Simulation summary

HSE06-D3(BJ)//r2SCAN+rVV10 predicts that the reaction Cl* + H* → HCl(g) (recombinative desorption) at the two atoms of one dimer (Si-Cl and Si-H) on otherwise clean Si0.75Ge0.25(001)-(2×1) coherently strained to Si (−1.0% strain) (2.36 nm² supercell) (remark: r2SCAN+rVV10 missed its lab check on barriers; a lower path may exist; no saddle was found; one random arrangement of the alloy) has an activation barrier of 2.78 eV.
LAK on r2SCAN geometries predicts that an O atom (bonded to 2 In and 1 Ga; to 2 In and 2 Ga without the defect; 3.96 Å from the defect) at an O vacancy holding two H (charge +2; as one H on metal and a hydroxyl; the missing O was bonded to 1 In, 1 Ga and 1 Zn; nearest metals Ga at 1.6 Å, Zn at 2.0 Å, Zn at 3.0 Å, In at 3.0 Å and In at 3.6 Å) in low-density a-InGaZnO4 (ρ = 5.24 g/cm³) (remark: such values missed their lab check; a learned potential made the glass) has a quadrupole coupling C_Q of ¹⁷O of -2.44 MHz.
HSE06 on r2SCAN geometries predicts that an O atom (bonded to 3 In and 1 Zn; 3.48 Å from the defect) at interstitial H (charge +1; as a hydroxyl; nearest metals Zn at 2.4 Å, Zn at 2.6 Å, In at 2.6 Å, In at 2.8 Å and In at 3.0 Å) in non-crystalline In-Zn oxide of metal composition In:Zn = 1:1 (remark: such values missed their lab check; a learned potential made the glass) has a quadrupole coupling C_Q of ¹⁷O of 2.49 MHz.
rev-vdW-DF2 gives Ru(C2H4)Cp(CO)2 adsorbed on Ru(10-15) (remark: some starts fell apart, so it may be short-lived) a shortest bond from adsorbate Ru to surface Ru of 2.67 Å, a shortest bond from adsorbate C to surface Ru of 2.06 Å, a shortest bond from adsorbate O to surface Ru of 2.23 Å, a longest Ru-C bond length within the adsorbate of 2.52 Å, a longest C-C bond length within the adsorbate of 1.48 Å and a longest C-O bond length within the adsorbate of 1.25 Å.
r2SCAN on r2SCAN+rVV10 geometries gives an O atom (in ClMoO2; bonded to Mo) of the adsorbed product of the step N-H* + MoO2Cl2 → N-MoO2Cl* + HCl on aminated monoclinic HfO2(001) with 3.8 × 10¹⁴ cm⁻² bridging NH2 and 3.8 × 10¹⁴ cm⁻² bridging OH (surface coverage 0.95 nm⁻²) (remark: the surface is metastable, as it has a lower form; the product may have lower forms) a Bader charge of O (ground state) of -0.78 e, a Bader charge of O (with the core hole, counting its charge) of -0.51 e and an adsorbate's gain of Bader electrons with the core hole (which overstates the charge transfer) of 0.45.
r2SCAN predicts that an O atom (bonded to 2 In and 2 Ga; 3.89 Å from the defect) at an O vacancy (charge 0; the missing O was bonded to 2 In, 1 Ga and 1 Zn; nearest metals In at 1.8 Å, In at 1.9 Å, Ga at 2.2 Å, Zn at 2.5 Å and Ga at 3.6 Å) in amorphous In-Ga-Zn oxide (In:Ga:Zn = 1:3:2) (remark: such values missed their lab check; a learned potential made the glass) has a quadrupole coupling C_Q of ¹⁷O of 1.95 MHz and a field-gradient asymmetry η of 0.86.
ωB97M-V//PBE0-D3(BJ) gives the gas-phase reaction CH2Cl2 → CHCl2 + H a bond dissociation enthalpy at 298 K of 400.1 kJ/mol, a Gibbs energy of reaction at 298 K and 1 bar of 364 kJ/mol, a Gibbs energy of reaction at 500 K and 1 bar of 339 kJ/mol and a Gibbs energy of reaction at 700 K and 1 bar of 312 kJ/mol.
TASK gives Al on Ga's site with added F near the interface of amorphous SiO2 on amorphous InGaZnO4 (model 2) (6.4 Å into the amorphous InGaZnO4 from interface 1) (remark: one site in one model; shallow levels aren't counted; the passivant doesn't stay bonded at the defect; includes a wider rearrangement of the stack; a charge that is stable in HSE06 wasn't tried in r2SCAN; its depth differs with its charge) a stable charge with the Fermi level at the VBM of amorphous InGaZnO4 of 2 e and a stable charge with the Fermi level at the CBM of amorphous InGaZnO4 of -1 e.
r2SCAN-D4//ωB97X-D3(BJ) predicts that the gas-phase ion-pair process e⁻ + Sb(CF3)Cl2 → SbCl2⁺ + CF3⁻ + e⁻ (remark: not checked against measurements) has a thermochemical threshold energy at 0 K of 8.93 eV.
r2SCAN with HSE06 band edges gives Ti at an interstitial site in cubic boron monoarsenide (F-43m) (optimal growth conditions for doping, Ti at -2.88 eV on a chemical-potential scale where the pure element is 0) (remark: a lower state may be missing; the defect may not keep this charge in a larger cell; an unsure finite-size correction; not checked against measurements) a formation energy with Fermi level at valence band top (charge +3) of 5.80 eV.
r2SCAN+rVV10 gives Ru single atom on pristine 1T-phase TiS2 monolayer, free-standing (transition state for permeation through the layer) a deformation energy of the sheet of 3.95 eV.
RPBE//r2SCAN+rVV10 gives the reaction CH3S* → CH3* + S* at a full inhibitor layer of methanethiol (bound by MeSH → CH3S* + ½ H2; 6.1 per nm²) on Cu(111) (clean surface) (surface cell area 1.48 nm²) (remark: r2SCAN+rVV10 missed its lab check on layers' densities and losses) an activation barrier of 1.38 eV.
r2SCAN gives c-Si (Fd-3m) at a substitutional Sn doping level of 3.9×10²⁰ cm⁻³ (atomic fraction 0.781%) (regularly spaced neutral dopants, constrained to the pristine r2SCAN cell) a mean linear lattice strain if the cell were freed of 0.155 % and a linear lattice strain per dopant density of 4.01 Å³.
G0W0@r2SCAN + r2SCAN relaxation energies predicts that Cl incorporated on the As sublattice in CuAu-I GaAlAs2 (alloy with ordered site occupancies) (remark: a charge may not be stable; not converged with the cell's size; not checked against measurements) has a transition level above valence band (0/-1) of 2.00 eV.
r2SCAN+rVV10 gives the reaction Si-O + HCl → Si-Cl + H-O of one molecule with one Si-O bond in organosilicate glass (SiCOH) with 25% of its bridges as Si-CH2-Si (Si32C16O48H32 model) (transition state for one representative 1.63 Å bond, attacked Si coordinated to 3 O and 1 C, leaving O coordinated to 2 Si at 140° to that bond) (remark: the glass is a bond-switching model; the attacked bond doesn't fully break) an imaginary wavenumber with the rest of the glass held still of 447 cm-1, a distance from the attacked Si to the leaving O of 1.91 Å, a distance from the attacked Si to the molecule's Cl of 2.29 Å, a distance from the molecule's Cl to the transferred H of 3.16 Å and a distance from the leaving O to the transferred H of 0.97 Å.
r2SCAN on r2SCAN+rVV10 geometries predicts that an O atom (in OH; bonded to H, and to Si of the surface; donating an H bond to O) of reacted H2O2 (split into CH4O (with CH3 from the slab, with no bond to the surface) and OH (on Si)) on (101)-oriented α-cristobalite SiO2 with surface concentrations of 2.4 × 10¹⁴ OSi(CH3)3/cm² and 2.4 × 10¹⁴ OH/cm² (surface coverage 0.61 nm⁻²) (remark: one of several forms of this termination; other products may be lower) has a Bader charge of O (ground state) of -1.53 e, a Bader charge of O (with the core hole, counting its charge) of -0.88 e and an adsorbate's gain of Bader electrons with the core hole (which overstates the charge transfer) of 0.23.
r2SCAN predicts that Cl replacing O in the W(110) / a-SiO2 / W(110) stack with 1.8 O atoms per nm² in excess (interface 1, 2.2 Å from the electrode's outermost plane, site bonded to 1 Si and 2 W, 8.8×10¹³ /cm²) (remark: one site in one model; the defect moves or rebonds away from this site; only its sign was checked against measurements) has a shift of the electron barrier (positive if the effective work function rises) of 0.15 eV.
rev-vdW-DF2 predicts that adsorbed CCCHO on Rh(211) has a shortest bond from adsorbate C to surface Rh of 2.02 Å, a shortest bond from adsorbate O to surface Rh of 2.13 Å, a longest C-C bond length within the adsorbate of 1.44 Å, a C-H bond length within the adsorbate of 1.11 Å and a C-O bond length within the adsorbate of 1.26 Å.
rev-vdW-DF2 predicts that Cu in place of one Mo atom 1.4 Å below the Mo(100) surface (remark: this method missed its lab check on pure metals) has a substitution energy (Cu taken from solid Cu, Mo returned to solid Mo) of 1.28 eV and a segregation energy (from the like site 4.6 Å deep, negative if this site is favored) of -0.01 eV.
r2SCAN+rVV10 predicts that an isolated Nb adatom on single-layer MoS2 (remark: this method missed its lab check on barriers) has a hopping diffusion barrier in the easiest direction of 0.686 eV.
r2SCAN+rVV10 gives the reaction O-H* + TiCl4 → O-TiCl3* + HCl at a full inhibitor layer of aniline (bound by aniline + OH* → C6H6N* + H2O; 2.7 per nm²) on amorphous TiO2 surface with an OH density of 4.1 nm⁻² (surface cell area 1.46 nm²) (remark: not checked against measurements; one patch of a glass that a learned potential made) a transition-state energy (relative to the separated reactants) of -1.04 eV, an activation barrier (from the adsorbed state) of 0.84 eV, a shift of the transition-state energy by the inhibitor (inhibited less uninhibited surface, each at its best site) of 0.04 eV, a reaction energy (from the separated reactants to the adsorbed products) of -1.04 eV and a reaction energy (from the separated reactants to the separated products) of -0.70 eV.
PBE0-D3(BJ)//ωB97X-D3(BJ) gives gaseous CoH(CH3O)(CO)2(NO) (remark: spin-contaminated; a species has a lower, rearranged form) an energy of the triplet relative to the singlet of 28.5 kJ/mol.
LAK on r2SCAN geometries gives an In atom (bonded to 4 O and 2 H; to 5 O without the defect; 1.89 Å from the defect) at an O vacancy holding two H (charge 0; as two H on metals; the missing O was bonded to 3 In; nearest metals In at 1.9 Å, In at 2.2 Å, In at 2.3 Å, Zn at 2.9 Å and Zn at 3.2 Å) in amorphous mixed oxide of indium, gallium and zinc in the atomic proportions 4:2:3 (remark: such values missed their lab check, which had only other elements; a learned potential made the glass) a quadrupole coupling C_Q of ¹¹⁵In of -262 MHz.
rev-vdW-DF2 gives the reaction star-C4* → CCC* + C* on Co/Si-terminated CoSi(100) (star-C4: three bare carbon atoms around a fourth) (remark: not checked against measurements; the surface itself rearranges) a reaction energy (each species adsorbed separately) of 0.20 eV.